Calculated properties

Co3O4 (Fd-3m), -4.5% biaxial strain in the (001) plane, other dimensions held
functional: PET-OMat-S (machine-learned potential)
strain energy: 52.42 meV atom⁻¹
avg. in-plane stress (+ = tension): -20.55 GPa

Zr2NbO6 (P-3m1), +3.6% biaxial strain in the (0001) plane, other dimensions held
functional: DFT (PBEsol)
strain energy: 44.41 meV atom⁻¹
avg. in-plane stress (+ = tension): 17.26 GPa